Computed values

Crystal & System & Functional & Remark & Initial-state In 1s binding energy relative to the average for indium in the defect-free film [eV] & Initial-state contribution to the In 1s binding energy shift, referenced to the same atom with no defect present [eV] \\
\hline
amorphous In-Zn oxide (In:Zn = 5:1) & In atom (bonded to 4 O and 1 H; to 5 O without the defect; 2.37 Å from the defect) at an O vacancy with one H 2.1 Å away (charge -1; as H on metal; the missing O was bonded to 3 In; the metals nearest to the vacant site are In at 1.7 Å, In at 1.8 Å, In at 2.2 Å, In at 3.6 Å and In at 3.9 Å) & r²SCAN & not checked against measurements; a learned potential made the glass; the structure isn't a minimum in HSE06; metals trap two of the electrons, and in HSE06 such forms are almost never as stable as charge +1; without the cell's charged background, about 0.2 eV higher per unit of positive charge; with the core hole its sign may differ & 0.39 & 0.13 \\
a-InZnO (In:Zn = 2:1) & In atom (bonded to 6 O; 3.18 Å from the defect) at an O vacancy holding two H (charge 0; as two H on metals; the missing O was bonded to 4 In; nearest metals In at 1.9 Å, In at 2.1 Å, In at 2.4 Å, In at 2.6 Å and In at 3.4 Å) & r²SCAN & not checked against measurements; a learned potential made the glass; with the core hole its sign may differ & 0.12 & -0.11 \\
amorphous InGaZnO_x (In/Ga/Zn molar ratio 3/1/1) & In atom (bonded to 5 O; to 6 O without the defect; 2.65 Å from the defect) at an O vacancy (charge +2; the missing O was bonded to 4 In; nearest metals In at 2.2 Å, In at 2.5 Å, In at 2.6 Å, In at 2.7 Å and In at 3.1 Å) & r²SCAN & not checked against measurements; a learned potential made the glass; without the cell's charged background, about 0.2 eV higher per unit of positive charge; with the core hole its sign may differ & 0.28 & 0.04 \\
amorphous InGaZnO_x (In/Ga/Zn molar ratio 2/1/2) & In atom (bonded to 6 O; 3.96 Å from the defect) at two interstitial H from a split H2 (charge 0; as one H on metal and a hydroxyl; the metals nearest to either H are Zn at 1.6 Å, In at 2.7 Å, In at 2.8 Å, Zn at 2.8 Å and In at 3.1 Å) & r²SCAN & not checked against measurements; a learned potential made the glass; with the core hole its sign may differ & 0.22 & -0.07 \\